Simulation summary

DFT (PBEsol) predicts that Zn4S3Se [P3m1] has a length of lattice vector a of 3.835 angstrom, a c lattice constant of 12.57 angstrom, a calculated density of 4.531 g/cm³ and an average distance from each atom to its closest neighbor of 2.334 angstrom. DFT (PBEsol) gives La2PbSnO6 [#148] (under biaxial strain of -1% in the (0001) plane) a length of lattice vector a of 6.091 angstrom, a c lattice constant of 14.65 angstrom, a calculated density of 7.405 g/cm³, an average distance from each atom to its closest neighbor of 2.169 angstrom, a shortest bond length from Sn to its first coordination sphere of 2.079 angstrom and a maximum first-shell bond length around tin of 2.079 angstrom. DFT (PBEsol) predicts that ZrMoO5 [#107] (under an applied pressure of 8 GPa) has a length of lattice vector a of 5.242 angstrom, a c lattice constant of 9.121 angstrom, a calculated density of 3.540 g/cm³, an average distance from each atom to its closest neighbor of 1.821 angstrom, a shortest bond length from O to its first coordination sphere of 1.759 angstrom and a maximum first-shell bond length around oxygen of 1.984 angstrom. PBE+D3(BJ) predicts that ordered NbS0.75Se1.25 [#156] (under biaxial strain of +3% in the (0001) plane) has a length of lattice vector a of 3.479 angstrom, a c lattice constant of 23.61 angstrom, a calculated density of 5.788 g/cm³, an average distance from each atom to its closest neighbor of 2.550 angstrom, a shortest bond length from Nb to its first coordination sphere of 2.484 angstrom and a maximum first-shell bond length around niobium of 2.627 angstrom.